Calculated properties

According to HSE06 hybrid DFT, cobalt in an interstitial position (Co(i)) in baddeleyite (ZrO2) (in the lowest form on its migration path) (remark: a rival form or path lies close; not checked against measurements) has a defect relaxation volume in charge state +3 at EF = E_VBM of 8.0 Å3 and a defect relaxation volume in charge state +3 at EF = E_CBM of 6.3 Å3.

According to r2SCAN+rVV10, the reaction O-Sb(OEt)2* + H → O-Sb(OEt)(OCHMe)* + H2 (hydrogen abstraction by a radical; following O-H* + Sb(OEt)3 → O-Sb(OEt)2* + EtOH; the grafted Sb is bonded to one O of the surface) on alpha-cristobalite SiO2 (101) surface, single silanol coverage 4.9 /nm² (1.63 nm² cell) has a Bader partial charge of the reacting carbon atom at the transition state of 0.51 e.

At the RPBE on rescaled r2SCAN geometries level, H bound to the C vacancy in Ti3SiC2 [P63/mmc, #194] (H next to 6 Ti, including the vacancy's formation, H taken from H2 gas, removed C referred to the pure element) (remark: not checked against measurements) shows a solution energy E_sol excluding zero-point energy of 1.59 eV and an impurity solution energy after r2SCAN zero-point correction of 1.61 eV.

According to HSE06 on r2SCAN geometries, the F-43m InSb host with silicon incorporated at 6.25% of the indium lattice positions (9.0×10²⁰ cm⁻³) (periodic array of neutral dopants, at the undoped r2SCAN+rVV10 lattice, no spin-orbit coupling) (remark: not checked against measurements) has a height of the Fermi level above the conduction band bottom for rigid-band doping of the pure crystal to the same free-electron density of 1.124 eV and a g(EF) of the undoped host in the rigid-band model at equal electron concentration of 3.9e+21 per eV per cm³.

At the HSE06 hybrid DFT level, silicon replacing hafnium next to scandium replacing hafnium (Si(Hf)–Sc(Hf)) in ordered Hf0.5Zr0.5O2 [Pc, #7] (polar orthorhombic phase, Hf and Zr in alternate (001) planes, charge 0, spin 1/2, about C1 symmetry, nucleus: Hf with 7 O at 2.10 to 2.23 Å, 3.63 Å from the atom with the most spin) (remark: a lower, rearranged state exists; the isotropic part lacks core polarization) shows a ¹⁷⁷Hf isotropic hyperfine parameter a_iso of -7.42 MHz and a ¹⁷⁷Hf dipolar HFC A_dip (A∥ = A_iso + 2A_dip) of 0.25 MHz.

At the r2SCAN on HSE06 geometries level, copper replacing yttrium (Cu(Y)) in cubic Y2O3 [Ia-3, #206] (charge -1, spin 1/2, on the Y site with 6 O at a mean 2.28 Å, about C1 symmetry, nucleus: Y with 6 O at 2.24 to 2.32 Å, 3.29 Å from the atom with the most spin) (remark: hardly checked against measurements for such a metal; the isotropic part lacks core polarization) shows a ⁸⁹Y Fermi contact coupling a_iso of 1.65 MHz and an A_dip(⁸⁹Y) (A∥ = A_iso + 2A_dip) of -0.18 MHz.

According to DD-PBE0 on HSE06 geometries, hydrogen in an interstitial position next to selenium at a substitutional site (H(i)–Se(Si)) in Si-I (charge 0, spin 1/2, about C3v symmetry, nucleus: Se with 3 Si at 2.45 Å, part of the defect, 2.45 Å from the atom with the most spin) (remark: the cell is far too small for this state) has a Voronoi spin population of the atom of 0.043 electrons.

According to HSE06 hybrid DFT, copper in an interstitial position (Cu(i)) in alpha-quartz GeO2 [P3121, #152] (with the pure elements as reservoirs) (remark: a lower state may be missing; not checked against measurements) has a defect formation energy at mid-gap of 0.34 eV.

According to RPBE ΔSCF on r2SCAN+rVV10 geometries, a surface W atom (bonded to H and 10 W, and to C of the adsorbate; level with the adsorbate-free surface's top heavy atom; one of 2 alike) beside intact adsorbed MgCp2 on pristine tungsten (110) substrate (coverage 0.88 per nm²) (remark: its lab check passed, but had no case like this; partly dissociated, with a bond stretched by over 18%) has a W 4f7/2 core-level binding energy (CLBE, Fermi-level reference, aligned to one measured peak) of 31.11 eV and a ΔBE(W 4f7/2) vs. the substrate peak of -0.29 eV.

According to collision-limit rate theory on PBE0-D3(BJ)//ωB97X-D3(BJ), the exchange reaction WH3Br2(g) + BH3(g) → WH4Br(g) + BH2Br(g) (remark: not checked against measurements; no saddle was found, and the real rate may be far lower; one step's saddle wasn't found in DFT; the pair may be trapped as a complex; strong spin-orbit coupling is left out) has a common logarithm of an upper bound on the second-order rate coefficient in cm³ molecule⁻¹ s⁻¹ at 100 °C in the infinite-pressure limit of -17.9, a common logarithm of an upper bound on the second-order rate coefficient in cm³ molecule⁻¹ s⁻¹ at 200 °C in the infinite-pressure limit of -15.8, a common logarithm of an upper bound on the second-order rate coefficient in cm³ molecule⁻¹ s⁻¹ at 300 °C in the infinite-pressure limit of -14.4 and a common logarithm of an upper bound on the second-order rate coefficient in cm³ molecule⁻¹ s⁻¹ at 400 °C in the infinite-pressure limit of -13.5.

According to harmonic transition-state theory on optB88-vdW//rev-vdW-DF2, cyclo[C(CHC)CH(O)CHCCH]* → CHCCHCH(O)CCHC* on Rh(100) (remark: the same calculation in rev-vdW-DF2 missed its lab check on barriers) has a log10 of the forward rate constant in s⁻¹ at 200 °C of 5.2, a log10 of the forward rate constant in s⁻¹ at 300 °C of 6.6, a log10 of the forward rate constant in s⁻¹ at 400 °C of 7.6 and a log10 of the reverse rate constant in s⁻¹ at 300 °C of 2.1.

At the HISS level, near-interface Zn_Hf in an a-HfO2/a-InGaZnO4 stack (0.5 Å into the amorphous HfO2 from interface 2, at a site bonded to 8 O) (remark: one site in one model; involves a charge at which the stack's own anions bond to each other; not converged with the cell's size; the same calculation in HSE06 missed its lab check) shows a (0/-2) charge transition level above the a-InGaZnO4 VBM of 2.33 eV.

According to harmonic transition-state theory on optB88-vdW//rev-vdW-DF2, the reaction Al(CH3CH(CH2)CH3)2(acac)* → Al(CH3CH(CH2)CH3)2* + acac* on Al/Cu-terminated η2-CuAl(001) (axes b < c < a) (acac: acetylacetonate) (remark: the same calculation in rev-vdW-DF2 missed its lab check on barriers; only an estimate, as no saddle converged) has a log10 of the forward rate constant in s⁻¹ at 200 °C of -3.2, a log10 of the forward rate constant in s⁻¹ at 300 °C of -0.2, a log10 of the forward rate constant in s⁻¹ at 400 °C of 1.9, a log10 kb (s⁻¹ per site, unit coverages) at 300 °C of 5.8 and a base-10 logarithm of the reactive sticking coefficient at 300 °C of 0.0.

At the r2SCAN ΔSCF level, Al on C's site next to Sn on C's site in C [Fd-3m] (charge +1, atom: Sn with 6 C at 1.95 to 2.37 Å and 1 Al at 2.30 Å, part of the defect) (remark: such values missed their lab check, which had only other elements; one k-point can split like atoms by about 0.3 eV) shows a Sn 3d core-level shift with respect to Sn_C in the 0 charge state of 1.10 eV, an initial-state term of ΔEB(Sn 3d) (reference: Sn on the C site, defect charge 0) of 1.05 eV and a core-hole screening contribution to the Sn 3d binding-energy shift with respect to substitutional Sn_C with charge 0 of 0.05 eV.

At the ωB97M-V/SMD//B3LYP-D4 level, the aqueous cleavage of the Si-N bond of Si(NH2)2F-NHSiH3 (a cluster model of silicon nitride) by HF2⁻ with NH4⁺ (3 further explicit waters, etchant at 1 mol/L, its parts already together, associative path) (remark: this method missed its lab check) shows a free energy of the pre-reaction complex with respect to the isolated reactants at 25 °C of 23.8 kJ/mol, a Gibbs free energy at 25 °C of adduct intermediate Int1 referenced to the infinitely separated reactants of -28.7 kJ/mol, a G(INT2, adduct) − G(separated reactants) at 25 °C of -23.1 kJ/mol, a Gibbs free energy of TS3 (Si-O bond formation) relative to the separated reactants at 25 °C of -8.8 kJ/mol and a relative Gibbs energy of intermediate 3 (adduct, 25 °C, separated reactants = 0) of -51.1 kJ/mol.

At the HSE06 on r2SCAN geometries level, an In atom (neighbours O at 2.05, 2.14, 2.15 and 2.22 Å; nearest metal Zn at 2.91 Å; 2.17 Å from the defect) with the most spin in its sphere at an O vacancy with one H 3.1 Å away (charge 0; as H on metal; the missing O was bonded to 3 In and 1 Zn; the metals nearest to the vacant site are In at 1.8 Å, In at 2.2 Å, In at 2.2 Å, In at 3.4 Å and In at 3.5 Å) in amorphous InZnO_x (In/Zn = 2/1) (remark: a learned potential made the glass; the structure isn't a minimum in HSE06; this form is never the stable one in HSE06) shows a s-orbital spin population in the atom's PAW sphere of 0.039 electrons, a spin-up minus spin-down p occupancy of the atom's PAW sphere of 0.066 electrons and an on-site d spin population (PAW sphere) of 0.011 electrons.

According to PBEsol on HSE06 geometries, a vacancy on the indium sublattice next to hafnium replacing indium (V(In)–Hf(In)) in cubic In2O3 (charge -1, spin 1/2, on the In site with 6 O at a mean 2.18 Å and the In site with 6 O at a mean 2.19 Å, about C1 symmetry, nucleus: In with 6 O at 2.06 to 2.30 Å, 2.3 Å from the atom with the most spin) (remark: this charge is never the stable one; the isotropic part lacks core polarization) has an A_iso(¹¹⁵In) of -131 MHz and a ¹¹⁵In anisotropic HF coupling A_aniso (A∥ = A_iso + 2A_aniso) of -2.14 MHz.

According to DFT (PBEsol), the band of the up-and-down vibration of H bonded to three Ru (one mode per cell) at the reacting site after the step NH2* → NH* + H* (earlier: NH2 is adsorbed alone) on pristine Ru(0001) slab (1.0 nm² cell) (remark: not checked against measurements; the product may have lower forms) has an out-of-plane IR intensity per cell of 0.1 km/mol.

According to optB86b-vdW, a bilayer of WSiGeN4 (N-Ge-N-W-N-Si-N from the bottom) on MoSi2N4 in AbBcBbA CbBaBbC stacking (sites lettered from the bottom, anions in capitals, strained to a common lattice) (remark: not checked against measurements) has a valence band maximum with respect to the top-surface vacuum level of -4.919 eV and a conduction band minimum relative to the top vacuum level of -3.377 eV.

According to r2SCAN meta-GGA, Li on Ga's site next to S on O's site in β-Ga2O3 [C2/m] (charge +2, on the Ga site with 6 O at 1.94 to 2.07 Å and the O site with 4 Ga at 1.87 to 2.07 Å) has a q_Bader(O) averaged over 2 atoms 2.1 Å from the defect center of -1.27 e, a q_Bader(O) averaged over 2 atoms 2.2 Å from the defect center of -1.31 e, a QTAIM charge of a single O atom 2.6 Å away from the defect centre of -1.31 e, a QTAIM charge of a single Ga atom 2.8 Å away from the defect centre of 1.95 e, a QTAIM charge of a single Ga atom 2.9 Å away from the defect centre of 1.95 e and a QTAIM charge of a single O atom 3.0 Å away from the defect centre of -1.28 e.

According to rev-vdW-DF2, the band of the O-H stretch of hydrogen-bonded OH bonded to two Zn (one mode per cell) at the reacting site after the step O-H* + O-WF5* → (O)2WF4* + HF (earlier: WF6 binds at O-H and loses F as HF) on amorphous InGaZnO4 with 6.9 OH/nm² (1.2 nm² cell) (remark: one small patch, and a learned potential made the glass; the product may have lower forms) has a bond length averaged over the stretching bonds of 0.983 Å.

At the HSE06 hybrid DFT level, the carbon self-interstitial next to magnesium replacing silicon (C(i)–Mg(Si)) in 4H-SiC (on the quasi-cubic site of Si, net spin 1 μB at charge +1 and 0 μB at charge 0, in a metastable form at charge +1) (remark: such energies were too low in their lab check) shows a vertical emission energy for radiative electron capture at charge state +1 of 2.54 eV and a vertical valence-band-to-defect transition energy, initial charge +1 of 0.60 eV.

At the r2SCAN+rVV10 level, a V_S–Cl complex near the a-HfO2/1L-WS2 interface (1.5 Å into the monolayer WS2 from interface 1) (remark: one site in one model; a metastable level in HSE06; includes a wider rearrangement of the stack; the same calculation in HSE06 missed its lab check) shows an E(+1/0) − Ev, 1L-WS2 of 1.45 eV.

According to rev-vdW-DF2, an ordered monolayer of the phosphonic acid C6H6F9O3P (R-PO(OH)2 → RPO3H* + H*, R = 1H,1H,2H,2H-perfluorohexyl, H* on a surface anion) on bare rutile SnO2(110) (3.11 molecules per nm², 2 per cell) (remark: sensitive to the slab's thickness; a proton has passed between the heads, so the equation gives their average form) has a count of tail torsion angles in the gauche state of 0 per cell, a mean number of surface anchoring bonds of 1.5 per molecule and a mean d(O_mol–Sn_surf) of 2.10 Å.

At the PBEsol on r2SCAN geometries level, cadmium diffusing by the vacancy mechanism in MoSi2 [I4/mmm, #139] (on Si's site, paired with a vacancy of Si) (remark: not checked against measurements; activation energies built on it missed their lab check) shows a migration energy in the (001) plane of 0.78 eV, an upper bound on the barrier to 3D long-range migration, Em of 1.62 eV and a highest transition-state energy among the impurity hops, referenced to the ground-state impurity–vacancy complex of 0.39 eV.

At the one-shot HSE06 on r2SCAN+rVV10 orbitals and geometries level, a substrate-free HfO2 film with a thickness of 6 cation layers, cut parallel to the (001) plane of the polar Pca21 crystal (polar axis c, 1×2 cell, with 2 × (OH⁻ added on the positive face and H⁺ added on the negative face), doped with 1 N for O and 1 F for O per 52 Å² cell, dopants in the outermost cation layer at the polarization's positive face) (remark: the same calculation in r2SCAN+rVV10 missed its lab check; includes a lasting rearrangement of the host) shows a dopant segregation energy ΔE_seg from the middle of the film (negative when favoured) of -1.535 eV per N.

According to PBEsol (partly with r2SCAN force constants) + T-matrix and Boltzmann transport, chromium at a substitutional site (Cr(Ge)) in diamond-cubic Ge (neutral, 2 unpaired electrons, 1e20 defects/cm³) (remark: the same calculation in r2SCAN missed its lab check; leaves out scattering by the defect's spin or reorientation; from a small supercell, whose images affect the defect strongly; the host's gap nearly or wholly closes in this functional; sensitive to a small gap between the defect's levels) has a lattice thermal conductivity at 300 K with a boundary scattering length of 20 nm of 5.66 W/m-K, a lattice thermal conductivity at 300 K with a boundary scattering length of 100 nm of 10.3 W/m-K and a lattice thermal conductivity at 300 K with a boundary scattering length of 1000 nm of 16.9 W/m-K.

At the r2SCAN+rVV10 level, Fe_6 on single-layer MoTe2 (lowest form found, unreacted with the surface) (remark: this method missed its lab check; a larger cell may hold a lower, longer shape; rests on an intact structure that is metastable against reacting with the surface) shows an E_frag (4 + 2 atoms, fragments adsorbed) of 2.23 eV and an E_frag (3 + 3 atoms, fragments adsorbed) of 1.53 eV.

According to HSE06 on r2SCAN geometries, a Ga atom (bonded to 5 O; 2.47 Å from the defect) at interstitial H (charge -1; as a hydroxyl; nearest metals Ga at 2.4 Å, Ga at 2.5 Å, Ga at 2.5 Å, Ga at 2.7 Å and Ga at 2.8 Å) in amorphous In-Ga oxide (In:Ga = 1:5) (remark: such values missed their lab check; a learned potential made the glass; metals trap two of the electrons, and in HSE06 such forms are almost never as stable as charge +1) has a C_Q (e²qQ/h) of ⁷¹Ga of 10.5 MHz.

According to r2SCAN-D4//ωB97X-D3(BJ), the gas-phase protolysis Al(CH3O)2(CH3) + CH3OH → Al(CH3O)3 + CH4 has a ΔH of reaction at 298 K of -130.1 kJ/mol.

At the RPBE level, As diffusion along the coincidence interface of Rh(111) with Al-terminated α-Al2O3(0001) (matched at 3:1 surface cells, rotated by 30°, Al2O3 strained by -2.2% and -2.2%) (remark: the same calculation in r2SCAN missed its lab check; an idealized interface; the cell's two interfaces act on each other across the thin layer) shows a relative stability of substitutional As (energy above the lowest-energy As state there) of 0.00 eV and a relative energy of the substitutional As–vacancy pair on Rh sites, referenced to the most stable As state there of 0.07 eV.

According to r2SCAN with half a core hole, an O atom (neighbours Ga at 1.84 Å (which has 5 O), Ga at 1.86 Å (4 O), Ga at 1.96 Å (3 O); 2.85 Å from the defect) at an O vacancy (charge 0; the missing O was bonded to 3 Ga; nearest metals Ga at 1.5 Å, Ga at 1.9 Å, Ga at 2.2 Å, Ga at 3.1 Å and Zn at 3.4 Å) in amorphous GaZnO_x (Ga/Zn = 2/1) (1 eV broadening, energy scale calibrated to ZnO's measured peak) (remark: not checked against measurements; a learned potential made the glass; includes a lasting rearrangement of the glass) has a peak absorption cross section at the oxygen K edge (1st peak out of 3) of 1.37 Mb, an O K-edge absorption cross section at the 2nd of 3 peaks of 1.25 Mb and a photoabsorption cross-section σ at the 3rd of 3 O K-edge peaks of 0.48 Mb.